compound  case  functional  remark  result
non-polar orthorhombic (Pbcn) HfO2 with Zr on 75% of the cation sites, with the dopants filling adjacent cation planes in turn, normal to the polar phase's a axis  fully relaxed Zr24Hf8O64 supercell  r2SCAN+rVV10  -  calculated band gap (counting any defect levels) 5.10 eV
polar orthorhombic (Pca21) HfO2 with Si on 3.12% of the cation sites  at zero stress, one Hf31SiO64 SQS realization, spatially uniform switching, roles of polar and spacer layers exchanged  HSE06 on r2SCAN+rVV10 geometries  another path to the same state is lower  calculated band gap (at the transition state) 6.55 eV
Hf-substituted rutile TiO2 (1 Hf_Ti per 8-f.u. cell)  pseudomorphic (101) film on SnO2, P1 symmetry  DFT (PBEsol)  not checked against measurements; for one orientation of the dopants  calculated band gap 2.23 eV
polar orthorhombic (Pca21) HfO2 with Sc on 6.25% of the cation sites and Nb on 6.25% of the cation sites  stress-free, one quasi-random Hf28Sc2Nb2O64 cell  HSE06 on r2SCAN+rVV10 geometries  not checked against measurements  calculated band gap (counting any defect levels) 4.68 eV
P21/c ZrO2 with 6.25% of the cations replaced by Mg, charge-balanced by O vacancies at 3.12% site concentration  epitaxially strained to the (001) plane of the polar phase at 0% biaxial strain, in its own lowest-energy orientation, single Zr30Mg2O62 SQS  DFT (PBEsol)  not checked against measurements  calculated band gap (counting any defect levels) 3.62 eV
Si-doped m-Hf0.5Zr0.5O2 (P21/c), 6.25 cat% Si  epitaxially strained to the (111) plane of the polar phase at -2% biaxial strain, in its own lowest-energy orientation, single Hf15Zr15Si2O64 SQS  DFT (PBEsol)  not checked against measurements; the monoclinic phase is strongly distorted  calculated band gap (counting any defect levels) 4.06 eV
monoclinic (P21/c) HfO2 with Gd on 6.25% of the cation sites, Sc on 6.25% of the cation sites and compensating vacancies on 3.12% of the O sites  stress-free, one quasi-random Hf28Gd2Sc2O62 cell  HSE06 on r2SCAN+rVV10 geometries  not checked against measurements; 4f levels left out  calculated band gap (counting any defect levels) 5.50 eV
anatase TiO2 with 4 interstitial H and 1 Ti vacancy in 8 formula units  stress-free P1 structure, lowest-energy arrangement identified  DD-PBE0 on r2SCAN+rVV10 geometries  not checked against measurements  calculated band gap 3.73 eV
Al0.67Sc0.33N (wurtzite), B content 4.17% of cation sites  zero external stress, random alloy modelled by one Al30Sc16B2N48 SQS  HSE06 on r2SCAN+rVV10 geometries  this method missed its lab check  calculated band gap (counting any defect levels) 3.95 eV
rutile TiO2  (001) film, 50% of the mismatch with IrO2 accommodated elastically, space group P42/mnm  HSE06 on r2SCAN+rVV10 geometries  not checked against measurements  calculated band gap 3.43 eV
La-substituted Al0.75Sc0.25N in the layered hexagonal phase, kept flat, with La at 4.17% cation-site occupancy  zero external stress, random alloy modelled by one Al34Sc12La2N48 SQS  DFT (PBEsol)  the same calculation in HSE06 missed its lab check  calculated band gap (counting any defect levels) 1.81 eV
4-layer stack of H-MoTe2 in AbA BcB CaC AbA stacking  site letters run upward through the stack, cations lowercase and anions uppercase  HSE06 on r2SCAN+rVV10 geometries  not checked against measurements  calculated band gap 1.34 eV